compound  space group  method  density [g/cm³]  mean distance to the nearest neighbour [Å]  mean distance from Ge to its 2 nearest neighbours [Å]  mean distance from Sn to its 2 nearest neighbours [Å]
SnGeC2  Amm2  r2SCAN meta-GGA  4.604  1.712  2.023  2.138